DFT results

Q: What does HSE06 give for Cu replacing Y in cubic Y2O3 [Ia-3] (charge -1, spin 1/2, on the Y site with 6 O at a mean 2.28 Å, about C1 symmetry, nucleus: Y with 6 O at 2.24 to 2.37 Å, 3.33 Å from the atom with the most spin) (remark: hardly checked against measurements for such a metal; the isotropic part lacks core polarization)?
A: The principal ⁸⁹Y hyperfine value (smallest in size) is 0.74 MHz, the principal ⁸⁹Y hyperfine value (middle in size) is 1.13 MHz and the principal ⁸⁹Y hyperfine value (largest in size) is 1.37 MHz.